DFT results

formula  symmetry  system  experiment  functional  remark  result
FeAuOS  R3m  (0001) plane strained biaxially by +2.4%  -  DFT-r2SCAN  -  maximum spin magnetic moment on a single atom 2.067 Bohr magnetons
ordered W0.5Mo0.5S2  R3m  (0001) biaxial strain, ε∥ = +3%, ε⊥ = 0  -  PBE+D3(BJ)  -  mean NN distance 2.426 Å; shortest S–neighbor distance in the first coordination shell 2.423 Å; distance from sulfur to the furthest atom in its first coordination sphere 2.429 Å
Co2NiRu  P4/mmm  -  -  LAK  doubtful  atomic volume 12.6 Å³ per atom
In2NiLa  Cmcm  -  -  DFT-PBE  -  lattice constant a 4.478 Å; b 17.26 Å; cell parameter along the c axis 9.783 Å
GeBiSbTe4  -  2D sheet  -  DFT-PBE  doubtful  IP 4.53 eV
NbSc2SrO6  R32  at a pressure of 1.5 GPa  -  DFT-PBEsol  -  atomic volume 12.4 Å³ per atom
AlB2-type ScB2  P6/mmm  -  -  optB86b-vdW  -  lowest zone-centre optic mode frequency (negative when imaginary) 419.9 cm⁻¹
AlScO3  C2/m  (001) plane strained biaxially by -1.6%  unstrained AlScO3 (perovskite, Pnma): density = 4.28 g/cm³  DFT-PBEsol  -  lattice constant a 12.39 Å; b 3.066 Å; cell parameter along the c axis 5.898 Å; mass density 3.630 g/cm^3; mean NN distance 1.823 Å; shortest Sc–neighbor distance in the first coordination shell 2.027 Å
hcp Cd  -  (0001) plane strained biaxially by -3%  -  DFT-PBEsol  doubtful: the k-mesh, or the interpolation on it, may be too coarse; without LO-TO splitting  top zone-centre optical mode 100 cm⁻¹
rock-salt KBr  Fm-3m  -  band gap = 7.4 eV (rock salt, mostly low-temperature values)  GW (G0W0 from PBE)  -  calculated bandgap 7.02 eV
ordered In0.25Al0.75Sb  Pmm2  -  -  PET-OMAD-S (machine-learned potential)  -  formation energy from the elements -0.10 eV atom⁻¹
Cu4Zr3Si2  P-62m  -  -  DFT-PBE  -  density of states within about 0.2 eV of the Fermi energy 0.377 states/eV per atom
SnZrBa2O6  P4/mmm  P = 8 GPa, relaxed from Amm2  -  rigid-ion Morse (force field)  -  enthalpy relative to the P4/mmm phase 0.000 meV atom⁻¹
SrCaGe2O6  P4/mmm  -  -  DFT-PBE  -  bulk elastic modulus 161 GPa
NbRuCN  P-6m2  -  -  DFT-r2SCAN  -  density of states within about 0.2 eV of the Fermi energy 0.717 states/eV per atom; mean Fermi velocity ⟨vF⟩ 4.077 10⁵ m/s
Ni4Pt3IrSi8  Pm  -0.8% uniaxial deformation along [100]  -  DFT-PBEsol  -  distance from silicon to the furthest atom in its first coordination sphere 2.856 Å; ⟨ε⊥⟩ 0.233 %
Ba2SbI  P4/mmm  +0.8% biaxial strain in the (001) plane  -  revPBE+D3(BJ)  -  density of states within about 0.2 eV of the Fermi energy 0.096 states/eV per atom; strain energy per atom 0.999 meV atom⁻¹; mean in-plane normal stress in the tension-positive convention 0.504 GPa
wurtzite ZnS  -  starting prototype: wurtzite  band gap = 3.91 eV (2H, 2 K, gap at Gamma)  HSEsol  -  calculated bandgap 3.30 eV
GaTe  -  2D sheet, uniaxial strain εyy = +1.5%, y in-plane and ⊥ shortest lattice vector  -  HSE06@PBE  -  IP 5.63 eV
Mg3SeTe2  P3m1  -  -  DFT-PBE  -  single-crystal elastic constant C13 24.26 GPa; single-crystal elastic constant C33 63.67 GPa; single-crystal elastic constant C44 11.53 GPa; Poisson's ratio νH in the Hill approximation 0.337; polycrystalline longitudinal sound velocity 3.937 km/s; isotropic aggregate VS 1.952 km/s
Ni2Ge  P63/mmc  at 6 GPa  -  DFT-r2SCAN  -  atomic volume 11.2 Å³ per atom
BiAgF4  Cmmm  -  -  HSEsol  -  calculated bandgap 3.19 eV
Sn4InAu3  P-3m1  (11-20) plane strained biaxially by -0.75%  -  PET-MAD-S 1.6 (machine-learned potential)  -  atomic volume 24.4 Å³ per atom
Te2MoO9  P4/mmm  -  -  PET-OMat-S (machine-learned potential)  -  lowest zone-centre optic mode frequency (negative when imaginary) -326.8 cm⁻¹
CuZrSi2  P4/nmm  -  -  DFT-r2SCAN  -  density of states within about 0.2 eV of the Fermi energy 0.384 states/eV per atom
Mg2Zn3O5  Immm  at 4 GPa  Zn0.6Mg0.4O (alloy, wurtzite, P63mc): optical gap = 4.35 eV (film, 298 K, direct-gap plot, excitonic edge, barrier layer, optical transmittance)  DFT-PBE  -  calculated bandgap 0.49 eV
W3N8  Cmmm  -  -  PET-OMAD-S (machine-learned potential)  -  atomic volume 12.0 Å³ per atom
CsCNO  Pnma  -  -  MACE-MPA-0 (machine-learned potential)  -  formation energy from the elements -1.12 eV atom⁻¹
ordered Mg0.5Cd0.5Cl2  P2/m  -  -  GLLB-SC  -  calculated bandgap 6.31 eV
In6PAs3Sb2  P3m1  -  -  DFT-r2SCAN  -  atomic volume 24.3 Å³ per atom
NbZrN2  P4/mmm  -  -  DFT-PBE  -  bulk elastic modulus 276 GPa
VRbO2  P4/mmm  lattice parameters set to KVO2 values  -  DFT-PBEsol  -  calculated bandgap 0.00 eV